r2SCAN with half a core hole gives an O atom (neighbours Ga at 1.85 Å (which has 4 O), Zn at 2.02 Å (4 O), Zn at 2.07 Å (4 O), Zn at 2.15 Å (5 O)) in amorphous Ga-Zn oxide (Ga:Zn = 1:2) (defect-free, quenched sample 3, 1 eV broadening, energy scale calibrated to ZnO's measured peak) (remark: not checked against measurements; a learned potential made the glass) a peak cross-section of the O K-edge absorption (1st of 2 peaks) of 1.43 Mb and a peak cross-section of the O K-edge absorption (2nd of 2 peaks) of 0.56 Mb.
optB88-vdW on rev-vdW-DF2 geometries predicts that an ordered monolayer of the sulfonic acid C10H5F17O3S (R-SO3H → RSO3* + H*, R = 1H,1H,2H,2H-perfluorodecyl, H* on a surface anion) on pristine (001) facet of monoclinic-phase HfO2 (remark: not checked against measurements; the surface may rebuild to a lower form; a small difference, which magnifies errors; at one density or more, includes a rearrangement of the surface) has a reaction energy per added molecule (on going from 1.90 to 2.53 per nm², negative if favourable) of -3.8 eV and a reaction energy per added molecule (on going from 2.53 to 3.79 per nm², negative if favourable) of -4.2 eV.
ωB97X-D3(BJ) gives the transition state of the gas-phase protolysis SiH3N(CH3)2 + H2O2 → SiH2(N(CH3)2)(OOH) + H2 (singlet path) a H-H distance (forming bond) of 0.98 Å and a H-H Mayer bond order (forming bond) of 0.47.
HSE06 + one-dimensional multiphonon theory predicts that Ga on In's site next to a vacancy of In in bixbyite In2O3 (Ia-3) (on the In site with 6 O neighbours at a mean 2.18 Å and the In site with 6 O neighbours at a mean 2.19 Å, net spin 1 μB at charge -2 and 0 μB at charge -3, in a metastable form at charge -2) (remark: one charge is never the lowest (negative U); the carrier changes its orbital on the way; the host also self-traps holes; from an extrapolated curve; near or past the s-wave limit, so it only shows fast capture; such values missed their lab check badly, and real capture can be far faster) has a direct multiphonon capture cross-section at 300 K (hole capture at charge -3) of 1.1e-14 cm², a direct multiphonon capture cross-section at 150 K (hole capture at charge -3) of 7.5e-15 cm², a direct multiphonon capture cross-section at 450 K (hole capture at charge -3) of 1.8e-14 cm², a direct multiphonon capture coefficient at 300 K (hole capture at charge -3) of 5.8e-08 cm³/s and an activation energy of the capture cross-section near 300 K (hole capture at charge -3) of 0.03 eV.
ωB97M-V//ωB97X-D3(BJ) gives the gas-phase proton-transfer reaction WBr5 + CH3OH → W(CH3O)Br4 + HBr a Eckart tunneling factor at the highest transition state (100 °C) of 1, a Eckart tunneling factor at the highest transition state (200 °C) of 1, a Eckart tunneling factor at the highest transition state (300 °C) of 1 and a Eckart tunneling factor at the highest transition state (400 °C) of 1.
LAK on r2SCAN geometries predicts that Zn2SnO4 (P4122):Si_Sn 12.5%, 1.5×10²¹ cm⁻³ (non-SOC calculation, ordered array of neutral impurities, host at its undoped r2SCAN lattice constants) (remark: the same calculation in HSE06 missed its lab check; other states lie between the host-like edges) has a computed change in the band gap on doping (between the host-like band edges) of -0.015 eV.
harmonic transition-state theory on rev-vdW-DF2 gives CH3OH* dissociation to CH2OH* + H* on CH3/Ru(0001) with 5.9 CH3 species/nm² (A = 1.02 nm²) (remark: this method missed its lab check on clean surfaces' barriers) a log10 of the forward rate constant in s⁻¹ (200 °C) of 5.8, a log10 of the forward rate constant in s⁻¹ (300 °C) of 6.9, a log10 of the forward rate constant in s⁻¹ (400 °C) of 7.7 and a log10 of the backward rate constant in s⁻¹ (300 °C, per site at unit coverages) of 4.6.
r2SCAN molecular dynamics gives one impact of a neutral 25 eV Xe atom on Mo(110) without adsorbates (arriving at 90° to the surface plane, directed at a point 0.1 Å from the highest molybdenum atom, line of approach 0.10 Å from top Mo and 1.47 Å from Mo 2.1 Å down from the top, target at 0 K) (remark: the total energy wasn't well conserved; one trajectory, not a mean) a kinetic energy of the reflected Xe of 4.71 eV and a share of its energy that the reflected Xe keeps of 18.8 %.
r²SCAN predicts that a Ge vacancy with added H near the interface of pseudomorphic Si0.5Ge0.5 on Si(001) (3.5 Å into the Si0.5Ge0.5 from interface 1) (remark: one site in one model; one charge is only metastable; the same calculation in HSE06 missed its lab check) has a transition level above valence band of Si0.5Ge0.5 (+1/0) of -0.30 eV.
r2SCAN+rVV10 predicts that Sn4 cluster adsorbed on the bare WC(0001) surface with W termination (most stable structure located, not reacted with the substrate) (remark: this method missed its lab check; a larger cell may hold a lower, longer shape) has a binding energy per atom against isolated adatoms (positive if bound) of 0.46 eV, an energy to detach one atom as an isolated adatom of 0.50 eV, a binding energy per atom against free atoms (positive if bound) of 4.66 eV and an energy to split into adsorbed clusters of 2 and 2 atoms of 0.57 eV.
GGA-PBEsol gives Sb on Pt's site at the 1/2⟨110⟩ 60° dislocation in cubic Pt (Fm-3m, cubic) (slip vector 1/2⟨110⟩ on (111), line sense along ⟨110⟩, one defect per 8.3 Å of dislocation length) (remark: the same calculation in r2SCAN missed its lab check in other metals) a binding energy to the dislocation (positive if they attract) of 0.74 eV.
harmonic transition-state theory on r2SCAN+rVV10//rev-vdW-DF2 predicts that the reaction Ir(CH2CHCHCH2)(Cp)* → Ir(cyclo[CCHCHCHCH])(CH2CHCHCH2)* + H* on Ir(111) precovered with 5.6 NH per nm² (A = 1.61 nm²) (remark: the same calculation in rev-vdW-DF2 missed its lab check on clean surfaces' barriers; the layer has a lower arrangement that the search missed; counts from the reactant's rearranged layer; the top may be too high, as its layer is in a higher form than the reactant's; the search may have missed a lower arrangement of the layer; any barrier to entering the layer is left out; may be too fast, as any rise to the separated fragments isn't counted) has a log10 of the reaction probability per collision from the gas (300 °C, if the layer doesn't block it) of -0.1.